PbTm₂Se₄ (Pnma) / r2SCAN+rVV10 / volume per atom 26.6 Å3/atom